First-principles data

MoWSi$_{3}$C$_{5}$ (R3m), phosphorus incorporated on the carbon sublattice (next to 1 Mo and 3 Si), 1 in every 20 substituted by r2SCAN => substitution energy 0.5 eV
Au$_{2}$Cu$_{8}$Si (gold copper silicide), (100)-oriented film, around 13 Å in thickness, indices relative to the ordered structure's axes, outermost Au exchanged for Pt by PBEsol => work function 5.0 eV
In2Ga6AsSe7 (P1), close pair by SCAN+rVV10 (remark: doubtful: it includes the strain energy of another functional's geometry) => interaction energy of the pair (negative for attraction) -0.564 eV
LiAgAl2Se4 (I-4), neutral Ag-on-Al antisite (site 1 of 2), 32-atom cell by r2SCAN (remark: doubtful: the moment doesn't fit the electron count, so bands are partly filled on this k-mesh) => net spin moment of the cell 1.349 μB, largest spin moment on one atom 0.179 μB
ZrTi$_{2}$Sn$_{2}$S$_{10}$ (zirconium titanium tin sulfide) (P3m1), nitrogen incorporated on the sulfur sublattice (site 6 of 10), 1 in every 30 substituted by LDA (remark: doubtful: it includes the strain energy of another functional's geometry) => substitution energy 2.5 eV
ScNbRuRh intermetallic (F-43m) by SevenNet-0 (machine-learned potential) => volume 16 Å³ per atom
Fe$_{3}$PtPd$_{2}$ intermetallic (Pmmm), (110) facet, slab thickness = 4.3 Å by PBEsol => mean distance to the nearest neighbour 2.490 Å, distance between the film's outermost nuclei 2.280 Å, shortest distance between two atoms 2.418 Å
Mg$_{4}$GaSn intermetallic (P4/mmm) by r2SCAN+D3(BJ) => density of states within about 0.4 eV of the Fermi level 0.325 states/eV per atom
Ti$_{6}$WO$_{12}$ (titanium tungsten oxide) (R-3), (11-20) facet, slab thickness = 9.0 Å by HSE06 => net magnetic moment 0.2 μB per atom
Hf2Zr2TaNb3Sn4 (C2) by r2SCAN+D3(BJ)-ATM (remark: doubtful: the cell and its end members may not have kept one structure) => energy of mixing from HfZrNb2Sn2 and HfZrTa2Sn2 in the I4mm structure 0.268 meV/atom
Si7C (I-42m), (100) surface, 10.3 Å film by r2SCAN => calculated band gap 0.2 eV
Sn$_{3}$GeSi$_{6}$ (R3m), bismuth incorporated on the tin sublattice (site 2 of 3), 1 in every 12 substituted by r2SCAN => calculated gap between filled and empty levels 0.000 eV